When C_N in Ti4N (space group Cmmm, no. 65) (1 in 6) is calculated with HSE06, the average DOS within approximately ±0.4 eV of the Fermi level is 0.428 states/eV per atom.

When Cd_Tl in Li2Tl (space group Cmcm, no. 63) (1 in 12) is calculated with HSEsol, the average DOS within approximately ±0.4 eV of the Fermi level is 0.254 states/eV per atom.

When neutral V_Ca in Ca2Pd2Cu4P5 (space group I4/mmm, no. 139) (26-atom cell) is calculated with rev-vdW-DF2, the average DOS within approximately ±0.4 eV of the Fermi level is 0.357 states/eV per atom.

When Ti_Fe in Be12Fe (space group I4/mmm, no. 139) (1 in 4) is calculated with PBEsol, the average DOS within approximately ±0.4 eV of the Fermi level is 0.230 states/eV per atom, the spin polarization near E_F is -11.96 %, the total spin magnetic moment of the cell is 2.84 Bohr magnetons and the highest spin moment of any atom is 1.032 Bohr magnetons.

When Zr2Ni2Si3 (space group P21/m, no. 11) is calculated with PBEsol, the average DOS within approximately ±0.4 eV of the Fermi level is 0.465 states/eV per atom.

When Ta3NbMn2In2 (space group I4/mmm) is calculated with r2SCAN, the average DOS within approximately ±0.4 eV of the Fermi level is 0.637 states/eV per atom and the mixing energy relative to Nb2MnIn and Ta2MnIn in the P4/mmm structure is -0.697 meV per atom.

When P_S in Y8CTe3S3 (space group R-3m, no. 166) (1 in 6) is calculated with r²SCAN+SOC, the average DOS within approximately ±0.4 eV of the Fermi level is 0.447 states/eV per atom.

We ran PBEsol on CaZnIn (space group Pnma, no. 62) and found that its average DOS within approximately ±0.4 eV of the Fermi level is 0.422 states/eV per atom.

When neutral Sc_Pt in BaSc2Pt2 (space group I4/mmm, no. 139) (25-atom cell) is calculated with r2SCAN, the average DOS within approximately ±0.4 eV of the Fermi level is 0.910 states/eV per atom.

We ran LDA on Ti4Si3Ge (space group P2/m, no. 10) and found that its average DOS within approximately ±0.4 eV of the Fermi level is 0.611 states/eV per atom.

When As substituting for Ge in PtNi3GeSi3 (space group R3) (1 in 4) is calculated with PBEsol (remark: doubtful: the average over energy may be far from the value at the Fermi level itself, and can even change the other way), the average DOS within approximately ±0.4 eV of the Fermi level is 0.408 states/eV per atom.

When Mn_Hf in Hf3VC4 (space group Pm-3m, no. 221) (1 in 12) is calculated with HISS, the average DOS within approximately ±0.4 eV of the Fermi level is 0.093 states/eV per atom, the spin polarization near E_F is 15.81 %, the total spin magnetic moment of the cell is 6.82 Bohr magnetons and the highest spin moment of any atom is 3.414 Bohr magnetons.

We ran r2SCAN on In_Si in CoSi4 (space group I4/mmm, no. 139) (1 in 20) and found that its average DOS within approximately ±0.4 eV of the Fermi level is 0.259 states/eV per atom.

When Sr_Ca in Ca2RuIr3Si4 (space group P-4m2, no. 115) (1 in 8) is calculated with HSE06, the average DOS within approximately ±0.4 eV of the Fermi level is 0.336 states/eV per atom.

When TiNb15 (space group Pm-3m) is calculated with rMS-RPBEl, the average DOS within approximately ±0.4 eV of the Fermi level is 1.469 states/eV per atom.

When Pt5Ni3Si8 (space group Pm, no. 6) is calculated with r²SCAN+SOC, the average DOS within approximately ±0.4 eV of the Fermi level is 0.256 states/eV per atom.

When In_Al in LaPd2Al3 (space group P6/mmm, no. 191) (11.1% In) is calculated with rMS-RPBEl, the average DOS within approximately ±0.4 eV of the Fermi level is 0.481 states/eV per atom.

We ran r²SCAN+rVV10 on neutral V_Zn (next to 5 Cu and 3 Ni) in NiCu2Zn3 (space group P-3m1, no. 164) (36-atom cell) and found that its average DOS within approximately ±0.4 eV of the Fermi level is 0.355 states/eV per atom.

When neutral Ti_Sb (next to 2 Pd and 8 Ti) in Ti10PdSb5 (space group C2, no. 5) (32-atom cell) is calculated with r2SCAN, the average DOS within approximately ±0.4 eV of the Fermi level is 0.902 states/eV per atom.

We ran PBEsol on Mo2AsP2 (space group Cm) and found that its average DOS within approximately ±0.4 eV of the Fermi level is 0.416 states/eV per atom and its mixing energy relative to Mo2P3 and Mo2As3 in the C2/m structure is 8.496 meV per atom.

When ScTiCu4Al2 (space group P4/mmm, no. 123) is calculated with rMS-RPBEl, the average DOS within approximately ±0.4 eV of the Fermi level is 0.309 states/eV per atom.

When neutral C_i in CaTaGe (space group P4/nmm, no. 129) (24-atom cell) is calculated with r²SCAN+SOC, the average DOS within approximately ±0.4 eV of the Fermi level is 0.249 states/eV per atom.

When Si_In in indium monotelluride-II (1 in 16) is calculated with SOGGA, the average DOS within approximately ±0.4 eV of the Fermi level is 0.410 states/eV per atom.

We ran PBEsol on ZrSc2Sn (space group P4/mmm) and found that its average DOS within approximately ±0.4 eV of the Fermi level is 1.297 states/eV per atom, its Hill-averaged shear modulus G_H is 39.59 GPa, its Young's modulus (Voigt–Reuss–Hill average) is 102.5 GPa, its mixing energy relative to Sc3Sn and Zr3Sn in the Pm-3m structure is 7.234 meV per atom, its Voigt-Reuss-Hill Poisson ratio ν_VRH is 0.295 and its polycrystalline longitudinal sound velocity is 4.861 km s⁻¹.